Task: estimate the r²SCAN ΔSCF on r²SCAN+rVV10 geometries result for a surface O atom (bonded to H and Si, and to In of the adsorbate; donating an H bond to O; 0.1 Å below the adsorbate-free surface's top heavy atom) beside the adsorbed product of the step O-H* + InMe3 → O-InMe2* + CH4 on α-cristobalite SiO₂(101) slab with single (Q3) silanols at a coverage of 4.9 nm⁻² (θ = 0.61 nm⁻²) (remark: its lab check passed, but had no case like this; the product may have lower forms).
Answer: O 1s core-electron binding energy (CEBE) from the adsorbate-free substrate's vacuum level on a scale anchored to one measured line 539.07 eV, ΔEB(O 1s) relative to the substrate line 1.10 eV, initial-state component of the O 1s binding energy shift with respect to the substrate line 0.94 eV and O 1s XPS shift due to final-state effects, measured from the substrate's own peak 0.16 eV

Task: estimate the r²SCAN ΔSCF on r²SCAN+rVV10 geometries result for a surface O atom (bonded to H, and to Si of the adsorbate; donating an H bond to O; 0.9 Å below the adsorbate-free surface's top heavy atom) beside reacted SiCl2 (turned into Cl2HOSi (with OH from the slab, on Al)) on amorphous Al₂O₃ with 7.2 OH groups/nm² (θ = 0.90 nm⁻²) (remark: its lab check passed, but had no case like this; one small patch, and a learned potential made the glass; the surface is metastable, as it has a lower form; other products may be lower).
Answer: O 1s core-electron binding energy (CEBE) from the adsorbate-free substrate's vacuum level on a scale anchored to one measured line 537.01 eV, ΔEB(O 1s) relative to the substrate line 0.98 eV, initial-state component of the O 1s binding energy shift with respect to the substrate line 0.53 eV and O 1s XPS shift due to final-state effects, measured from the substrate's own peak 0.45 eV

Task: estimate the PBEsol ΔSCF on r²SCAN+rVV10 geometries result for a surface O atom (bonded to 3 Hf; 3.9 Å below the adsorbate-free surface's top heavy atom) beside intact adsorbed AlMe3 on amorphous HfO₂ with 6.7 OH groups/nm² (θ = 0.84 nm⁻²) (remark: its lab check passed, but had no case like this; one small patch, and a learned potential made the glass; a bond of the surface opens).
Answer: O 1s core-electron binding energy (CEBE) from the adsorbate-free substrate's vacuum level on a scale anchored to one measured line 534.42 eV and ΔEB(O 1s) relative to the substrate line -0.09 eV

Q: What does r²SCAN ΔSCF on r²SCAN+rVV10 geometries give for a surface O atom (bonded to 3 Zr, and to Mo of the adsorbate; 0.9 Å below the adsorbate-free surface's top heavy atom) beside intact adsorbed MoO2Cl2 on bare monoclinic ZrO2(-111) (coverage 0.75 per nm²) (remark: its lab check passed, but had no case like this; at best metastable, as a reacted form is lower)?
A: The O 1s core-electron binding energy (CEBE) from the adsorbate-free substrate's vacuum level on a scale anchored to one measured line is 534.71 eV, the ΔEB(O 1s) relative to the substrate line is -0.43 eV, the initial-state component of the O 1s binding energy shift with respect to the substrate line is -0.45 eV and the O 1s XPS shift due to final-state effects, measured from the substrate's own peak is 0.02 eV.

Task: estimate the r²SCAN ΔSCF on r²SCAN+rVV10 geometries result for an O atom (bonded to C and Si; one of 3 alike) of intact adsorbed Si(OEt)4 on clean Si(100)-p(2×2) with buckled dimers (θ = 0.85 nm⁻²) (remark: its lab check passed, but had no case like this; at best metastable, as a reacted form is lower).
Answer: O 1s core-electron binding energy (CEBE) from the adsorbate-free substrate's vacuum level on a scale anchored to one measured line 538.10 eV